Simulation summary

| Formula | Space group | System | observed | Method | Remark | Electron affinity [eV] |
|---|---|---|---|---|---|---|
| Sr$_3$V$_2$H$_2$O$_5$(103) surface | Immm, orthorhombic | top layer half a layer of O, then Sr, from the bulk band edges | - | r²SCAN | - | 2.44 |
| Sr(OH)2 | Pnma | (001) surface, ending in OH over H, O and Sr, from the bulk band edges | - | r²SCAN | - | 1.46 |
| BaTi$_8$O$_{16}$(010) surface | P$\bar{1}$, triclinic | top layer 2 O, then 2 Ti, from the bulk band edges | - | r2SCAN+U | - | 5.04 |
| stillwellite-type BaBPO$_5$(10$\bar{1}$0) surface | - | top layer half a layer of O, then half a layer of O and BaP, from the bulk band edges | - | HSE06 | - | 0.49 |
| Cu$_2$SiSe$_3$(010) surface | Cc, monoclinic | top layer CuSiSe$_2$, then CuSe, from the bulk band edges | - | HSE06 | - | 4.14 |
| K$_2$PdP$_2$(110) surface | Cmcm, orthorhombic | top layer K, then P, from the bulk band edges | - | r2SCAN+rVV10 | - | 0.73 |
| TiGeO$_4$(110) surface | Cmmm, orthorhombic | top layer O, then Ge, from the bulk band edges | - | HSE06 | - | 6.53 |
| Cu(O$_2$)F$_3$(10$\bar{2}$) surface | P2/m, monoclinic | top layer half a layer of Cu, then OF, from the bulk band edges | - | r2SCAN+rVV10 | - | 7.85 |
| double perovskite Bi$_2$NiMnO$_6$(010) surface | P2$_1$/c, monoclinic | top layer O, then O, from the bulk band edges | - | r2SCAN+U | - | 4.67 |
| Ca$_4$Hf$_4$O$_{11}$(010) surface | Pm, monoclinic | top layer Ca$_2$O, then 2 O, from the bulk band edges | - | HSE06 | - | 1.64 |
| TlHgAsS$_3$(111) surface | Cmce, orthorhombic | top layer S (out of TlS), then Hg, S, As (out of AsS), S (out of AsS), As (out of AsS), S, Hg, S (out of AsS), Tl, Tl (out of TlS) and S, from the bulk band edges | - | r2SCAN+rVV10 | - | 4.50 |
| Tl$_2$CdGeTe$_4$(110) surface | I$\bar{4}$2m, tetragonal | top layer half a layer of Tl, then Te, from the bulk band edges | - | r2SCAN+rVV10 | - | 3.84 |
| ThTi2O6 | C2/c | (111) surface, ending in O over O and TiO2, from the bulk band edges | - | HSE06 | - | 3.09 |
| TeO$_2$(10$\bar{1}$) surface | P$\bar{1}$, triclinic | top layer O, then Te, from the bulk band edges | - | r2SCAN+rVV10 | - | 3.03 |
| K$_6$CdO$_4$(10$\bar{1}$0) surface | P6$_3$mc, hexagonal | top layer K, then 2 K, from the bulk band edges | - | HSE06 | - | -0.42 |
| BaNb$_2$O$_6$(100) surface | Pmma, orthorhombic | top layer half a layer of BaO, then O, from the bulk band edges | - | r²SCAN | - | 3.37 |
| C$_{24}$H$_{24}$Cl$_6$Cu$_2$N$_4$O$_8$(001) surface | P$\bar{1}$, triclinic | top layer H (out of CuO$_2$H$_3$), then C, N, H (out of CH), CCl, half a layer of H and N, from the bulk band edges | - | r2SCAN+rVV10 | - | 3.78 |
| Ba$_2$Ga$_2$SiO$_7$(001) surface | P2$_1$, monoclinic | top layer BaO, then GaO, from the bulk band edges | - | r²SCAN | - | 1.59 |
| PrTeCl(001) surface | P4/nmm, tetragonal | top layer Te, then Pr, from the bulk band edges | - | HSE06 | 4f levels left out | 5.00 |
| LuPS$_4$(100) surface | P2$_1$/c, monoclinic | top layer S, then S and S, from the bulk band edges | - | r2SCAN+rVV10 | - | 4.26 |
| orthorhombic WO$_3$(101) surface | Pbcn, orthorhombic | top layer 0.5 W (out of WO), then W$_{0.5}$O (out of WO), 2 O, 2 O, WO, WO and 2 O, from the bulk band edges | WO3 (P21/c): electron affinity 6.4 eV | r²SCAN | - | 6.52 |
| half-Heusler TiPtGe | F-43m | (100) surface, ending in Pt over TiGe, from the bulk band edges | - | r²SCAN | - | 4.01 |
| ZrNbO$_4$(001) surface | C2/m, monoclinic | top layer O, then NbO$_2$, from the bulk band edges | - | HSE06 | - | 2.40 |
| Zr$_2$(PO$_4$)$_2$(SeO$_4$) | Cc, monoclinic | (001) surface plane, top layer ZrO, then O, from the bulk band edges | - | r²SCAN | - | 4.12 |
| metavariscite-type InPO$_4$·2H$_2$O(11$\bar{1}$) surface | - | top layer half a layer of H, then H (out of O$_2$H), 2 O (out of O$_2$H), half a layer of H and 3 O, from the bulk band edges | - | r²SCAN | - | 3.13 |
| AgGaSeS(011) surface | I2$_1$2$_1$2$_1$, orthorhombic | top layer S, then Ga, from the bulk band edges | - | HSE06 | - | 4.55 |
| Ti$_3$Pt$_4$Bi$_2$Sb$_2$(001) surface | I$\bar{4}$2m, tetragonal | top layer half a layer of Pt, then TiBi$_2$, from the bulk band edges | - | r²SCAN | - | 3.97 |
| NbCl$_4$(001) surface | C2/m, monoclinic | top layer 2 Cl, then Cl, from the bulk band edges | - | HSE06 | - | 5.29 |
| MnSb2F12 | P-1 | (011) surface, ending in F over F and F, from the bulk band edges | - | r2SCAN+U+rVV10 | - | 5.89 |
| SrFe$_3$(P$_2$O$_7$)$_2$(100) surface | P2$_1$/c, monoclinic | top layer O (out of PO), then half a layer of Sr, P (out of PO) and O, from the bulk band edges | - | r2SCAN+U | - | 2.30 |
| Sr$_2$GaTaO$_6$(001) surface | I4/m, tetragonal | top layer Sr$_2$O$_2$, then GaTaO$_4$, from the bulk band edges | - | r²SCAN | - | -0.33 |
| calcite-type ScBO$_3$(01$\bar{1}$2) surface | R$\bar{3}$c, rhombohedral | top layer half a layer of O, then half a layer of BO, half a layer of O and Sc, from the bulk band edges | - | HSE06 | - | 2.94 |